[transition-state theory on rev-vdW-DF2//r2SCAN+rVV10] bare (100) face of TiN, reaction Ru(EtCp)2 → C14H17Ru* + H* (by C-H scission, on the surface's metal atoms; Ru(EtCp)2 = bis(ethylcyclopentadienyl)ruthenium) at a full inhibitor layer of (dimethylamino)dimethyl(octyl)silane (bound by SiMe2(nOct)(NMe2) → SiC12H28N* + ½ H2; 1.1 per nm²), 1.78 nm² slab cell, gas phase at 10 Pa (remark: not checked against measurements; its electronic state is in doubt; with estimated vibrations): Arrhenius activation energy of the reaction from the adsorbed state (250 °C) = 1.66 eV, log10 of the rate constant of the reaction from the adsorbed state in s⁻¹ (250 °C) = -2.5
[transition-state theory on HSE06-D3(BJ)//r2SCAN+rVV10] amorphous HfO2 with 6.7 OH per nm², HfCl4 adsorbed on a full inhibitor layer of 1,3-dimethylimidazol-2-ylidene (bound by IMe + H* → C5H9N2*; 0.8 per nm²), 1.19 nm² cell, gas at 10 Pa (remark: not checked against measurements; one patch of a glass that a learned potential made; with estimated vibrations): log10 of the equilibrium fractional coverage by the intact molecule, ignoring reactions (250 °C) = 0.0
[r2SCAN+rVV10] non-crystalline SiO2 with 4.1 surface OH groups per square nanometer, tricarbonyl(trimethylenemethane)ruthenium adsorbed on a full inhibitor layer of octylphosphonic acid (bound by OctPO3H2 + OH* → PC8H18O3* + H2O; 4.1 per nm²), supercell area of 1.45 nm² (remark: one patch of a glass that a learned potential made; the slab has a lower form): shortest distance from the molecule's H to an inhibitor's H = 2.28 Å, height of the precursor's Ru above the undisturbed layer's top heavy atom = 0.0 Å, net Bader charge of the adsorbed molecule = -0.01 e
[r2SCAN+rVV10] Ru(0001), with a quarter layer of O in hcp hollows (2×2), tetrakis(tert-butoxo)hafnium adsorbed, 1.76 nm² cell (remark: includes a rearrangement of the surface): change in the cell's dipole moment on adsorption (positive if its positive end points outward) = 1.05 e Å, change in work function on adsorption = -1.08 eV, zero-point correction to the adsorption energy = 0.03 eV, harmonic entropy of adsorption (250 °C, 1 bar) = -309 J/(mol K)
[transition-state theory on rev-vdW-DF2//r2SCAN+rVV10] clean tungsten (110) surface, reaction [C6H5O3P]H* + HfCl4 → [C6H5O3P]HfCl3* + HCl at a full inhibitor layer of phenylphosphonic acid (bound by PhPO3H2 → PC6H6O3* + ½ H2; 2.0 per nm²), 1.48 nm² slab cell, gas phase at 10 Pa (remark: not checked against measurements; with estimated vibrations): Arrhenius activation energy of the reaction from the adsorbed state (250 °C) = 0.63 eV, log10 of the rate constant of the reaction from the adsorbed state in s⁻¹ (250 °C) = 7.1, log10 of the reverse rate constant in s⁻¹ (250 °C) = 12.0, log10 of the reaction probability per collision (250 °C) = -0.9